Calculated properties

| Formula | Symmetry | System | Functional | Remark | Result | lab value |
|---|---|---|---|---|---|---|
| ZrCu₄Al | F4̄3m | Si_Al center, 1 out of 4 | optB88-vdW | - | near-Fermi-level density of states (DOS, window half-width ≈ 0.4 eV) 0.613 states/eV per atom | - |
| TiTaNi₂AlSi₃ | Pmm2 | - | r2SCAN | - | near-Fermi-level density of states (DOS, window half-width ≈ 0.4 eV) 0.551 states/eV per atom; VRH shear modulus G 89.35 GPa; E_VRH 228.2 GPa; Poisson's ratio (Hill) 0.277; aggregate compressional wave velocity VP 6.404 km/s; transverse acoustic velocity vT in polycrystalline form 3.557 km/s | - |
| Ni₂GaS₃ | Cc | Vac_S (q = 0) center (site 3 of 3), supercell size: 36 atoms | WC | - | near-Fermi-level density of states (DOS, window half-width ≈ 0.4 eV) 0.852 states/eV per atom | - |
| CrCoPt₂ | P4/mmm | Pt_Cr (q = 0) center, relative to the pure elements, supercell of 32 atoms | SevenNet-l3i5 (machine-learned potential) | - | defect formation enthalpy ΔHf 0.19 eV | - |
| TiSb | P2₁3 | - | HSE06 | - | theoretical band gap 0.00 eV | - |
| Sc₃Pd₄Ag | R3̄m | Vac_Pd (q = 0) center (next to 3 Ag, 6 Pd and 5 Sc), supercell size: 32 atoms | r2SCAN+SOC | - | near-Fermi-level density of states (DOS, window half-width ≈ 0.4 eV) 0.563 states/eV per atom | - |
| Ag₃Sn | Pm3̄m | Li_Ag center, 1 out of 24 | r2SCAN+rVV10 | - | substitutional energy -0.72 eV | - |
| Mn₂Rh₃Ge | - | (010)-cut slab, roughly 13 angstroms thick, using the ordered phase's crystallographic axes, outermost manganese atoms replaced by iron | PBEsol | - | E_vac − EF 4.80 eV | - |
| TiSe₂ | Fd3̄m | (001) surface plane, 12.6 Å slab | PBEsol | - | γ_surf 0.46 J m⁻² | - |
| ordered InTe₀.₅Se₀.₅ | R3̄m | (112̄0) surface plane, 8.5 Å slab | LDA | - | near-Fermi-level density of states (DOS, window half-width ≈ 0.2 eV) 0.187 states/eV per atom | - |
| Sc5CSe4 | I4/m | S substituting for Se, 1 in 12 | PBEsol | - | near-Fermi-level density of states (DOS, window half-width ≈ 0.4 eV) 0.455 states/eV per atom | - |
| BaCrS₂ | P4/nmm | (100) surface plane, 6.8 Å slab | HISS | - | maximum atom-resolved spin moment 3.484 μ_B | - |
| geikielite (MgTiO3) | R-3 | Lu substituting for Mg, 1 in 8 | HSE06 | - | theoretical largest Eg near the Fermi energy 3.731 eV; theoretical energy separation between the highest filled and lowest empty states 1.656 eV; M_tot per cell 1 μ_B; maximum atom-resolved spin moment 0.671 μ_B | undoped MgTiO3 (R-3): band gap 3.7 eV (298 K) |
| Sr₃Au₂Ga₄ | C2/m | (110) surface plane, 8.3 Å slab | HSE06 | - | E_vac − EF 2.90 eV | - |
| TaSi₂ | P3₁12 | W_Ta center, 1 out of 9 | r2SCAN | - | near-Fermi-level density of states (DOS, window half-width ≈ 0.4 eV) 0.278 states/eV per atom | - |
| HfNb₂B₄ | Immm | C_B center (9-fold site), 1 out of 20 | mBEEF | - | substitutional energy 1.64 eV | - |
| TaB | Cmcm | Nb substituting for Ta, 7.14% Nb | HSE06 | - | near-Fermi-level density of states (DOS, window half-width ≈ 0.4 eV) 0.177 states/eV per atom | - |
| Pt₃Si | C2/m | Fe_Pt center (site 1 of 3), 16.7% Fe doping | TM | - | near-Fermi-level density of states (DOS, window half-width ≈ 0.4 eV) 0.471 states/eV per atom; spin polarisation in the vicinity of the Fermi level -28.35 %; M_tot per cell 2.228 μ_B; maximum atom-resolved spin moment 2.181 μ_B | - |
| MgMnSn | P4/nmm | Zn substituting for Mg, 1 in 8 | PBEsol | - | near-Fermi-level density of states (DOS, window half-width ≈ 0.4 eV) 0.609 states/eV per atom; spin polarisation in the vicinity of the Fermi level -22.40 %; M_tot per cell 17.86 μ_B; maximum atom-resolved spin moment 2.447 μ_B | - |
| Zn₂AlGa₃Se₈ | R3̄m | - | GAM | - | formation energy from the elements -0.32 eV/atom | - |
| YGaSe₂ | R3̄m | Se_Ga (q = 0) center, relative to the pure elements, supercell of 28 atoms | LDA | doubtful: it includes the strain energy of another functional's geometry | defect formation enthalpy ΔHf 2.61 eV | - |
| Cs₂FeNiC₆N₆ | Fm3̄m | N_C (q = 0) center, supercell size: 32 atoms | r2SCAN+rVV10 | - | M_tot per cell 3 μ_B; maximum atom-resolved spin moment 1.706 μ_B | - |
| Hf₃PdNiSi₃ | Amm2 | Vac_Hf (q = 0) center (next to 6 Hf, 4 Ni and 5 Si), supercell size: 48 atoms | HSE06 | - | near-Fermi-level density of states (DOS, window half-width ≈ 0.4 eV) 0.314 states/eV per atom | - |
| Mo3Zn2N | P4132 | - | HSE06 | doubtful: it includes the strain energy of another functional's geometry | formation energy from the elements -0.14 eV/atom | - |
| MgZn₃S₂Se₂ | P3m1 | Znᵢ (q = 0) center, supercell size: 64 atoms | SOGGA | doubtful | M_tot per cell 0.190 μ_B; maximum atom-resolved spin moment 0.046 μ_B | - |
| Ba₂HgO₃ | C2/c | - | r2SCAN | - | formation energy from the elements -2.04 eV/atom | - |
| Sn₄ZrGeS₁₂ | C2/m | - | rev-vdW-DF2 | - | cell volume per atom 22.4 A^3/atom | - |
| SnPt₃S₄Se₄ | P3m1 | - | HSE06+D3(BJ) | - | theoretical largest Eg near the Fermi energy 0.441 eV; theoretical energy separation between the highest filled and lowest empty states 0.441 eV | - |
| Ti₃Ga | Pmmn | (100) surface plane, 9.2 Å slab | WC | - | near-Fermi-level density of states (DOS, window half-width ≈ 0.2 eV) 1.229 states/eV per atom | - |
| Na4GaI5 | C2/m | (100) surface, 13.1 Å film | HSE06 | - | γ_surf 0.25 J m⁻² | - |
| CdHgZnS₃ | P2₁ | (100) surface plane, 6.0 Å slab | r2SCAN+D3(BJ) | - | E_vac − E_VBM 6.05 eV | - |
| Ti₃NbRu₄ | P4/mmm | - | PET-MAD-S 1.6 (machine-learned potential) | - | elastic constant C44 73.04 GPa; Poisson's ratio (Hill) 0.269; aggregate compressional wave velocity VP 5.662 km/s; transverse acoustic velocity vT in polycrystalline form 3.184 km/s; θD from the mean sound velocity 428.1 K | - |